{"formula": "Fe7Pt6", "sg": "R-3m", "xc": "DFT (PBEsol)", "net magnetic moment μ [μB/atom]": 1.55}